DFT-r2SCAN predicts that the O12TeW3 (010) surface (P1) (O-terminated, with 2 O beneath and, on the other side, O-terminated, with TeO2 beneath) has an average surface formation energy of 1.42 J m-2 and a mean tensile surface stress averaged over in-plane directions of -1.3 N/m.

DFT-HSE06 predicts that the Cl13Mo6Na (100) surface (P-1) (Na-terminated, with Cl beneath, from the bulk band edges) has an ionisation energy of 7.03 eV.

r2SCAN+rVV10 gives PtSbTe4 (P2/m) an area-normalized exfoliation energy of 23.5 meV Å⁻², an exfoliation energy per atom of 116 meV per atom, a monolayer density of states at the Fermi level of 0.37 per eV per atom, a single-layer work function Φ of 4.73 eV and a monolayer thickness t (top to bottom atomic plane) of 3.40 Å.

DFT-r2SCAN gives the B4O12Sc3Y (010) surface (P-1) (terminated by 2 O, with YScB2O2 beneath, from the bulk band edges) an ionisation energy of 7.17 eV.

r2SCAN with HSE06 band edges predicts that the point defect Zn_i in defect spinel O8Ti3Zn2 (growth conditions giving the lowest defect formation energy) (remark: further charges may be stable) has a formation energy at the VBM for charge state +2 of -6.76 eV and a formation energy at the VBM for charge state +1 of -3.04 eV.

DFT-HSE06 gives the HgMg3Se4 (110) surface (Pmn2_1) (MgSe-terminated, with MgSe and MgSe beneath, from the bulk band edges) an ionisation energy of 6.48 eV.

DFT-HSE06 predicts that the C3In2N6 (10-11) surface (R-3c) (CN2-terminated, with InN beneath, from the bulk band edges) has an ionisation energy of 7.70 eV.

DFT-HSE06 predicts that C on Si's site next to C on Si's site in 3C-SiC (F-43m) has a (+2/+1) thermodynamic transition level above the valence band edge of 0.22 eV, a (+2/+1) thermodynamic transition level below the conduction band edge of 2.01 eV, a (+1/0) thermodynamic transition level above the valence band edge of 0.25 eV and a (+1/0) thermodynamic transition level below the conduction band edge of 1.98 eV.

r2SCAN with HSE06 band edges predicts that the point defect N_O in rhombohedral BaBiO3 (growth conditions giving the lowest defect formation energy) (remark: further charges may be stable) has a ΔHf (EF = E_VBM + Eg/2) of 3.81 eV.

DFT-r2SCAN predicts that chlorine interstitial migration in anatase O2Ti (q = -1) has a migration barrier within the (0 0 1) plane of 0.61 eV and an upper bound to the energy barrier for migration in three dimensions of 0.72 eV.

r2SCAN with HSE06 band edges predicts that the point defect V_O in scheelite-type KO4Tc (growth conditions giving the lowest defect formation energy) (remark: further charges may be stable) has a formation energy at the VBM for charge state +2 of -2.83 eV, a formation energy at the VBM for charge state +1 of -1.19 eV and a formation energy at the VBM for charge state 0 of 1.75 eV.

DFT-r2SCAN predicts that the AlCo4Ga3 (110) surface (P4/mmm) (AlCo4Ga3-terminated, with AlCo4Ga3 beneath) has a work function Φ of 4.88 eV.

r2SCAN+rVV10 gives the (010) surface of Y2Se2S (Immm) (ending in Y2Se2S over Y2Se2S) a mean in-plane tensile surface stress of 0.5 N/m.

r2SCAN with HSE06 band edges gives F on O's site in YBO2Se (Cmc21) (site 4a at 0 0.12 0.52) a N_unpaired (q = +1) of 0.00, a N_unpaired (q = 0) of 1 and a N_unpaired (q = -1) of 0.00.

r2SCAN+rVV10 with HSE06 band edges predicts that the point defect C_N in h-BN (P6_3/mmc) (remark: further charges may be stable) has a 0–0 transition energy for electron capture starting from charge state 0 of 2.98 eV, a lattice relaxation energy for electron capture by the 0 charge state of 0.35 eV, a mean phonon energy Eph for capture of an electron by the 0 charge state of 163 meV, a S (Huang–Rhys, lower bound) for e⁻ capture at q = 0 of 2.1, a classical barrier for electron capture by multiphonon emission at a center of charge 0 of 4.94 eV and an emission peak energy for radiative electron capture in charge state 0 of 2.63 eV.

r2SCAN+U+rVV10 gives BrClV (P3m1) an area-normalized exfoliation energy of 13.6 meV Å⁻², an exfoliation energy per atom of 53 meV per atom, a vacuum level difference between the two sides of the monolayer of 0.17 eV and a monolayer thickness t (top to bottom atomic plane) of 2.90 Å.

DFT-r2SCAN predicts that the AgO6PtTe (001) surface (C2/c) (terminated by 3 O, with PtTe beneath, from the bulk band edges) has a conduction band minimum below the vacuum level of 8.43 eV.

DFT-r2SCAN gives a dilute Sc dopant in hexagonal Pd2Si (remark: it replaces Pd; with a chemical potential of -1.02 eV for the replaced atom) a ΔH_sol (elemental solute reference) of -1.78 eV.

r2SCAN+rVV10 with HSE06 band edges predicts that the point defect V_F in t-BaF4Sn (2c position, (x, y, z) = (0.25, 0.25, 0.81), growth chemical potentials minimizing the defect's E_form) has a ΔHf (EF = E_VBM + Eg/2) of 0.08 eV.

r2SCAN+rVV10 with HSE06 band edges gives the point defect Br_Se in Se2Te (R-3m) (growth conditions giving the lowest defect formation energy) a formation energy at the VBM for charge state +1 of 0.16 eV and a formation energy at the VBM for charge state 0 of 0.57 eV.

DD-RSH-CAM gives the point defect S_O in R-Nb2O5 (C2/m) (Wyck. 4i, x/a = 0.15, y/b = 0, z/c = 0.51) (remark: further charges may be stable) a (+4/0) thermodynamic transition level above the valence band edge of 3.80 eV and a (+4/0) thermodynamic transition level below the conduction band edge of 1.23 eV.

DFT-HSE06 predicts that the scheelite-type BaO4W (001) surface (terminated by 2 O, with BaW beneath, from the bulk band edges) has an ionisation energy of 8.11 eV.

DFT-r2SCAN predicts that the In3U (111) surface (Pm-3m) (In3U-terminated, with In3U beneath) has a surface energy σ of 0.99 J m-2.

DFT-r2SCAN predicts that the (110) surface of Y2HfIr3 (P4/mmm) (ending in Y2HfIr3 over Y2HfIr3) has a mean in-plane tensile surface stress of 4.6 N/m.